DFT results

At the HSE level, HfSe2 in Pca21, #29 shows a V/N of 22.9 Å3/atom.